Relaxed structures from a DFT study of N on Si's site at the Si core of the 90° Shockley partial in SiC (F-43m)

They can include metastable forms and reference structures, such as a clean host or a free molecule. Learned potentials proposed many of the starting structures, and made any amorphous part.

The defect in the dipole's cell (C288NSi287, charge +1), relaxed in r2SCAN:
576
Lattice="15.0888 -15.1411 0.0158 16.9147 15.1411 -0.0209 0 0 12.3218" pbc="T T T"
C 8.442 -7.877 0.016
C 13.822 -7.88 0.007
Si 15.607 -7.252 0.006
C 15.644 -5.362 0.008
C 20.928 -5.384 0.006
Si 22.701 -4.788 0.022
Si 6.611 -4.681 0.011
Si 12.09 -4.712 0.004
Si 17.432 -4.733 0.005
C 22.753 -2.903 0.024
C 27.847 -2.918 0.006
C 12.192 -2.819 0.004
C 17.536 -2.845 0.004
Si 2.883 -2.197 0.006
Si 14.033 -2.196 0.006
C 2.652 -0.305 0.01
C 14.285 -0.313 0.009
C 16.273 2.212 0
C 27.269 2.16 0.004
C 11.07 2.335 -0.002
Si 18.077 2.844 -0.004
Si 29.044 2.833 -0.009
Si 12.824 2.897 0.003
C 18.152 4.735 0.001
C 23.548 4.685 0.028
C 12.862 4.76 0.007
Si 25.35 5.333 0.004
Si 14.627 5.377 0.003
Si 19.95 5.357 0.005
C 9.338 7.229 -0.005
C 14.634 7.254 0.006
C 19.969 7.259 0.001
Si 11.102 7.846 0.02
Si 16.4 7.889 -0.001
Si 21.759 7.894 0.006
C 11.081 9.709 0.046
C 16.365 9.777 -0.005
C 21.739 9.803 -0.005
Si 12.827 10.353 0.005
Si 18.129 10.411 -0.009
C 18.038 12.303 -0.018
Si 10.92 0.494 0.137
Si 23.543 2.757 0.065
Si 24.524 -2.324 0.17
C 25.057 -0.499 0.606
Si 8.811 0.522 1.114
C 26.593 -0.493 1.315
C 9.405 -2.705 1.434
C 13.056 -12.932 1.543
Si 14.816 -12.293 1.546
C 14.739 -10.404 1.546
C 20.031 -10.367 1.525
Si 16.506 -9.769 1.545
C 11.128 -7.879 1.548
C 16.491 -7.884 1.545
C 21.779 -7.893 1.53
Si 18.262 -7.25 1.543
Si 23.548 -7.298 1.548
Si 12.929 -7.25 1.549
C 18.292 -5.37 1.544
C 7.551 -5.288 1.546
Si 20.067 -4.754 1.545
Si 14.771 -4.727 1.55
Si 9.364 -4.648 1.502
C 20.149 -2.87 1.541
Si 16.694 -2.204 1.543
Si 11.336 -2.147 1.53
C 22.169 -0.382 1.49
C 16.927 -0.317 1.532
Si 3.503 0.349 1.548
Si 18.756 0.311 1.501
Si 30.18 0.315 1.505
C 3.262 2.229 1.527
C 13.643 2.22 1.544
C 18.956 2.2 1.53
C 8.446 2.32 1.457
Si 20.792 2.805 1.534
Si 4.976 2.91 1.516
Si 10.2 2.949 1.525
Si 15.423 2.851 1.543
C 15.492 4.737 1.543
C 20.845 4.711 1.543
C 26.243 4.67 1.538
C 10.218 4.793 1.537
Si 6.699 5.391 1.498
Si 11.989 5.381 1.546
Si 17.273 5.37 1.541
C 17.29 7.261 1.54
C 22.667 7.257 1.548
Si 13.748 7.874 1.547
Si 19.072 7.893 1.54
C 13.715 9.75 1.548
C 19.045 9.792 1.534
Si 15.464 10.397 1.535
Si 20.825 10.435 1.534
C 15.375 12.283 1.521
Si 17.114 12.931 1.52
C 16.902 14.824 1.508
Si 11.13 -9.799 1.551
Si 7.544 -7.227 1.558
C 23.543 -5.45 1.558
C 12.964 -5.347 1.551
Si 25.293 -4.84 1.625
C 3.837 -2.806 1.55
C 14.874 -2.834 1.553
Si 21.924 -2.273 1.554
Si 26.967 -2.329 1.553
Si 5.624 -2.14 1.562
C 5.392 -0.251 1.579
C 11.746 -0.296 1.596
Si 13.494 0.331 1.565
Si 26.269 2.729 1.551
Si 22.653 5.331 1.567
C 11.988 7.242 1.557
C 25.265 -2.996 1.714
C 24.383 2.109 1.656
Si 23.919 0.233 1.869
C 9.069 -0.272 2.861
Si 8.59 -2.1 3.014
C 29.287 -0.334 3.007
Si 21.337 0.268 3.02
Si 27.405 0.267 2.961
Si 7.577 2.952 3.007
C 7.581 4.802 3.036
C 15.718 -12.925 3.084
Si 17.463 -12.284 3.087
C 12.05 -10.416 3.089
C 17.397 -10.402 3.083
Si 13.834 -9.778 3.087
Si 19.149 -9.758 3.078
C 8.44 -7.877 3.096
C 13.822 -7.883 3.088
C 19.133 -7.889 3.081
Si 15.607 -7.254 3.086
Si 20.898 -7.277 3.076
Si 10.233 -7.222 3.083
C 15.644 -5.364 3.088
C 20.906 -5.42 3.083
C 10.251 -5.287 3.071
Si 22.671 -4.847 3.091
Si 12.077 -4.697 3.09
Si 17.431 -4.735 3.085
Si 6.651 -4.637 3.093
C 22.677 -3.021 3.089
C 27.852 -2.901 3.101
C 12.157 -2.798 3.103
C 17.532 -2.848 3.084
C 6.647 -2.668 3.088
Si 2.873 -2.198 3.083
Si 14.018 -2.189 3.097
Si 19.324 -2.225 3.08
C 2.642 -0.305 3.071
C 14.279 -0.306 3.122
C 19.541 -0.336 3.06
Si 0.832 0.326 3.061
Si 16.094 0.325 3.092
Si 10.847 0.352 3.09
C 11.008 2.239 3.06
C 16.278 2.212 3.082
C 21.655 2.157 3.097
C 27.245 2.167 3.063
C 5.823 2.353 3.06
Si 18.082 2.841 3.075
Si 29.034 2.823 3.059
Si 12.786 2.857 3.078
C 12.844 4.735 3.084
C 18.156 4.736 3.079
C 23.544 4.684 3.128
Si 25.35 5.332 3.086
Si 9.344 5.401 3.073
Si 14.617 5.364 3.083
Si 19.954 5.358 3.082
C 14.629 7.245 3.085
C 9.34 7.251 3.082
C 19.976 7.266 3.079
Si 11.109 7.848 3.102
Si 16.396 7.884 3.08
Si 21.77 7.906 3.084
C 11.093 9.699 3.129
C 16.362 9.772 3.075
C 21.763 9.831 3.074
Si 12.829 10.36 3.094
Si 18.126 10.408 3.072
C 18.032 12.299 3.06
Si 14.469 12.918 3.053
Si 6.024 0.506 3.204
Si 23.532 2.759 3.185
Si 24.358 -2.348 3.267
C 23.844 -0.514 3.732
Si 8.11 0.524 4.243
C 22.303 -0.503 4.405
C 26.736 -0.379 4.545
C 8.437 2.33 4.54
C 13.042 -12.935 4.62
Si 14.81 -12.298 4.624
C 14.736 -10.408 4.627
C 20.031 -10.363 4.626
Si 11.147 -9.773 4.63
Si 16.505 -9.772 4.625
C 11.135 -7.859 4.626
C 16.49 -7.887 4.626
C 21.779 -7.88 4.618
Si 18.261 -7.256 4.623
Si 23.549 -7.282 4.636
Si 7.541 -7.229 4.636
Si 12.933 -7.242 4.627
C 18.288 -5.378 4.626
C 23.546 -5.429 4.644
C 7.547 -5.296 4.633
C 12.966 -5.344 4.627
Si 20.063 -4.77 4.623
Si 9.357 -4.652 4.625
Si 14.772 -4.727 4.628
C 20.136 -2.896 4.622
C 3.811 -2.831 4.62
C 14.877 -2.838 4.631
C 9.391 -2.721 4.622
Si 21.907 -2.331 4.612
Si 26.962 -2.271 4.631
Si 16.693 -2.204 4.626
Si 5.576 -2.147 4.623
C 16.924 -0.319 4.628
Si 3.424 0.338 4.635
Si 18.734 0.314 4.607
Si 30.159 0.312 4.567
C 3.256 2.23 4.616
C 13.624 2.222 4.625
C 18.943 2.204 4.619
Si 15.416 2.847 4.62
Si 20.772 2.819 4.622
Si 26.339 2.81 4.636
Si 4.977 2.913 4.611
Si 10.192 2.905 4.597
C 15.488 4.734 4.623
C 20.837 4.721 4.627
C 26.278 4.717 4.621
C 10.216 4.768 4.609
Si 22.645 5.342 4.649
Si 6.699 5.405 4.587
Si 11.984 5.372 4.626
Si 17.272 5.365 4.62
C 11.988 7.236 4.638
C 17.288 7.256 4.62
C 22.663 7.262 4.63
Si 13.748 7.869 4.627
Si 19.069 7.886 4.619
C 13.718 9.743 4.627
C 19.038 9.781 4.612
Si 15.464 10.398 4.614
Si 20.815 10.421 4.612
C 15.374 12.289 4.6
Si 17.115 12.933 4.598
C 16.903 14.827 4.578
Si 25.303 -4.825 4.683
C 25.28 -2.974 4.739
Si 11.281 -2.15 4.658
C 5.166 -0.283 4.666
C 11.531 -0.263 4.712
Si 13.413 0.344 4.657
C 24.558 2.144 4.74
Si 24.989 0.26 4.953
C 7.829 -0.263 5.961
Si 21.511 0.259 6.049
Si 8.316 -2.113 6.098
C 19.629 -0.34 6.104
C 29.366 -0.337 6.122
Si 27.57 0.265 6.079
C 21.688 2.158 6.138
C 5.877 2.256 6.133
Si 7.585 2.947 6.085
C 7.579 4.795 6.122
Si 9.346 5.392 6.145
C 18.035 12.301 6.143
Si 14.473 12.909 6.141
C 15.715 -12.925 6.168
Si 17.461 -12.282 6.167
C 12.054 -10.409 6.169
C 17.398 -10.398 6.167
Si 13.836 -9.774 6.168
Si 19.151 -9.746 6.162
C 8.441 -7.873 6.178
C 13.822 -7.879 6.167
C 19.14 -7.875 6.165
Si 15.608 -7.252 6.166
Si 20.909 -7.258 6.162
Si 10.235 -7.225 6.17
C 15.644 -5.362 6.168
C 20.93 -5.386 6.168
C 10.26 -5.299 6.163
Si 22.702 -4.788 6.184
Si 6.601 -4.691 6.17
Si 12.085 -4.705 6.169
Si 17.432 -4.734 6.165
C 22.754 -2.903 6.185
C 27.848 -2.915 6.167
C 6.529 -2.795 6.165
C 12.178 -2.812 6.173
C 17.536 -2.846 6.164
Si 2.879 -2.197 6.167
Si 14.022 -2.196 6.171
Si 19.336 -2.223 6.154
C 2.633 -0.306 6.189
C 14.259 -0.312 6.18
Si 0.817 0.325 6.162
Si 16.075 0.324 6.16
Si 6.056 0.367 6.153
C 16.267 2.211 6.162
C 27.269 2.161 6.165
C 11.054 2.337 6.16
Si 18.074 2.842 6.157
Si 23.543 2.758 6.225
Si 29.044 2.834 6.152
Si 12.814 2.895 6.165
C 18.149 4.733 6.162
C 23.548 4.686 6.189
C 12.861 4.76 6.168
Si 25.35 5.335 6.165
Si 14.626 5.377 6.165
Si 19.947 5.355 6.166
C 9.341 7.243 6.157
C 14.634 7.254 6.167
C 19.966 7.255 6.163
Si 11.106 7.854 6.18
Si 16.4 7.888 6.16
Si 21.755 7.889 6.167
C 11.083 9.715 6.208
C 16.364 9.776 6.156
C 21.732 9.794 6.156
Si 12.829 10.357 6.165
Si 18.128 10.409 6.152
Si 24.524 -2.324 6.331
Si 10.872 0.499 6.332
C 25.058 -0.499 6.766
Si 8.747 0.54 7.382
C 26.593 -0.492 7.475
C 8.44 2.352 7.615
C 13.055 -12.932 7.705
Si 14.815 -12.292 7.707
C 14.739 -10.404 7.707
C 20.039 -10.381 7.696
Si 11.129 -9.798 7.711
Si 16.505 -9.768 7.705
C 11.128 -7.878 7.708
C 16.492 -7.883 7.705
C 21.78 -7.892 7.702
Si 18.262 -7.251 7.704
Si 23.549 -7.297 7.712
Si 7.545 -7.226 7.72
Si 12.929 -7.25 7.709
C 18.293 -5.37 7.705
C 23.544 -5.45 7.721
C 7.549 -5.284 7.71
C 12.964 -5.348 7.71
Si 20.068 -4.755 7.707
Si 14.771 -4.728 7.709
Si 9.357 -4.628 7.688
C 20.15 -2.871 7.702
C 3.83 -2.808 7.713
C 14.875 -2.836 7.712
C 9.387 -2.649 7.65
Si 21.925 -2.274 7.715
Si 26.967 -2.329 7.715
Si 5.616 -2.155 7.726
Si 16.694 -2.205 7.702
Si 11.325 -2.144 7.706
C 22.17 -0.383 7.65
C 16.926 -0.318 7.69
Si 13.466 0.329 7.742
Si 18.756 0.31 7.66
Si 30.176 0.314 7.669
Si 3.484 0.352 7.722
C 3.272 2.23 7.693
C 13.633 2.217 7.708
C 18.956 2.199 7.69
Si 26.269 2.73 7.712
Si 15.417 2.849 7.705
Si 20.792 2.805 7.695
Si 4.996 2.894 7.665
Si 10.197 2.957 7.684
C 15.489 4.735 7.705
C 20.844 4.711 7.704
C 26.243 4.671 7.699
C 10.218 4.799 7.699
Si 22.653 5.33 7.728
Si 6.702 5.394 7.669
Si 11.989 5.383 7.706
Si 17.271 5.368 7.703
C 11.989 7.243 7.717
C 17.289 7.26 7.702
C 22.667 7.257 7.71
Si 13.748 7.874 7.708
Si 19.07 7.891 7.701
C 13.715 9.75 7.709
C 19.042 9.789 7.695
Si 15.463 10.396 7.696
Si 20.822 10.43 7.694
C 15.374 12.282 7.683
Si 17.111 12.931 7.681
C 16.894 14.823 7.674
Si 25.293 -4.839 7.786
C 5.391 -0.258 7.779
C 11.694 -0.295 7.794
C 24.383 2.109 7.817
C 25.265 -2.996 7.876
Si 23.92 0.232 8.029
Si 27.403 0.266 9.122
C 15.72 -12.925 9.245
Si 17.464 -12.28 9.247
C 12.05 -10.418 9.248
C 17.396 -10.4 9.244
Si 13.833 -9.779 9.246
Si 19.148 -9.76 9.238
C 13.823 -7.884 9.247
C 19.133 -7.891 9.242
Si 15.607 -7.254 9.246
Si 20.896 -7.276 9.241
Si 10.234 -7.225 9.244
C 15.645 -5.365 9.247
C 20.905 -5.42 9.247
C 10.255 -5.29 9.234
Si 17.432 -4.735 9.245
C 17.533 -2.848 9.243
Si 2.87 -2.2 9.245
Si 19.325 -2.224 9.239
Si 8.538 -2.053 9.237
C 2.636 -0.306 9.239
C 19.542 -0.336 9.218
C 29.282 -0.335 9.169
Si 0.825 0.325 9.225
Si 16.097 0.323 9.249
Si 21.338 0.268 9.18
C 11.003 2.241 9.221
C 16.278 2.211 9.241
C 27.244 2.166 9.224
C 5.856 2.315 9.232
Si 18.083 2.841 9.235
Si 29.032 2.822 9.219
Si 7.596 2.933 9.166
Si 12.785 2.855 9.242
C 12.839 4.732 9.246
C 18.156 4.735 9.24
C 7.584 4.779 9.215
Si 25.351 5.331 9.247
Si 9.342 5.391 9.236
Si 14.615 5.362 9.245
Si 19.954 5.358 9.243
C 9.337 7.243 9.246
C 14.626 7.243 9.246
C 19.975 7.265 9.24
Si 16.395 7.882 9.242
Si 21.769 7.904 9.245
C 16.361 9.771 9.237
C 21.761 9.83 9.236
Si 18.125 10.407 9.233
C 18.03 12.298 9.222
Si 14.467 12.917 9.215
C 8.441 -7.877 9.257
Si 22.671 -4.848 9.254
Si 12.082 -4.702 9.251
Si 6.648 -4.644 9.257
C 22.676 -3.022 9.251
C 27.85 -2.904 9.262
C 12.164 -2.805 9.262
C 6.633 -2.678 9.259
Si 14.023 -2.193 9.256
C 14.284 -0.309 9.278
C 8.887 -0.141 9.261
Si 10.797 0.372 9.301
C 21.656 2.157 9.257
Si 23.532 2.758 9.346
C 23.545 4.684 9.289
Si 11.106 7.843 9.263
C 11.091 9.695 9.291
Si 12.827 10.357 9.255
Si 24.357 -2.349 9.428
Si 6.029 0.51 9.37
C 23.843 -0.514 9.893
N 8.074 0.596 10.454
C 22.303 -0.503 10.566
C 26.735 -0.38 10.707
Si 30.156 0.311 10.728
C 8.398 2.129 10.679
C 16.898 14.825 10.739
C 13.041 -12.936 10.78
Si 14.809 -12.298 10.784
C 14.735 -10.407 10.787
C 20.032 -10.368 10.782
Si 11.148 -9.777 10.789
Si 16.502 -9.771 10.785
C 11.138 -7.867 10.784
C 16.488 -7.886 10.786
C 21.779 -7.887 10.781
Si 18.258 -7.254 10.782
Si 23.547 -7.287 10.799
Si 7.543 -7.23 10.799
Si 12.935 -7.246 10.787
C 18.287 -5.377 10.786
C 23.545 -5.433 10.806
C 7.55 -5.295 10.795
C 12.971 -5.349 10.786
Si 20.061 -4.768 10.784
Si 25.301 -4.828 10.845
Si 9.364 -4.66 10.784
Si 14.775 -4.729 10.787
C 20.135 -2.894 10.783
C 3.814 -2.826 10.782
C 14.884 -2.84 10.789
C 9.407 -2.729 10.77
Si 21.907 -2.33 10.773
Si 26.96 -2.273 10.792
Si 5.58 -2.155 10.783
Si 11.299 -2.154 10.813
Si 16.697 -2.204 10.785
C 5.228 -0.28 10.796
C 16.932 -0.319 10.784
Si 3.439 0.345 10.78
Si 13.431 0.34 10.811
Si 18.738 0.315 10.765
C 3.264 2.232 10.77
C 13.629 2.22 10.784
C 18.945 2.205 10.779
Si 10.181 2.843 10.765
Si 15.42 2.847 10.78
Si 20.773 2.82 10.782
Si 26.339 2.809 10.797
Si 4.982 2.914 10.781
C 10.187 4.722 10.771
C 15.489 4.734 10.783
C 20.838 4.722 10.788
C 26.278 4.715 10.782
Si 22.646 5.342 10.81
Si 6.699 5.396 10.752
Si 11.972 5.35 10.789
Si 17.273 5.365 10.781
C 11.977 7.219 10.8
C 17.289 7.257 10.781
C 22.664 7.263 10.791
Si 13.742 7.86 10.788
Si 19.07 7.888 10.78
C 13.714 9.737 10.788
C 19.039 9.784 10.773
Si 15.461 10.395 10.776
Si 20.817 10.423 10.773
C 15.372 12.286 10.761
Si 17.113 12.932 10.76
C 25.279 -2.976 10.901
C 11.564 -0.269 10.862
C 24.557 2.143 10.902
Si 24.988 0.259 11.114
C 7.851 -0.174 11.907
Si 8.336 -2.098 12.203
Si 21.511 0.259 12.21
Si 27.569 0.265 12.24
C 15.715 -12.925 12.325
Si 17.46 -12.282 12.327
C 12.054 -10.41 12.331
C 17.396 -10.398 12.324
Si 13.835 -9.775 12.33
Si 19.147 -9.742 12.319
C 19.138 -7.872 12.322
Si 20.907 -7.256 12.321
Si 10.24 -7.236 12.326
C 10.27 -5.32 12.312
C 6.545 -2.77 12.322
Si 19.336 -2.221 12.316
C 19.629 -0.338 12.266
C 29.365 -0.338 12.284
Si 0.824 0.325 12.314
Si 16.088 0.324 12.317
Si 6.073 0.391 12.292
C 21.688 2.158 12.299
C 5.858 2.262 12.3
Si 7.577 2.894 12.252
C 7.583 4.756 12.269
Si 9.34 5.374 12.308
Si 14.472 12.908 12.302
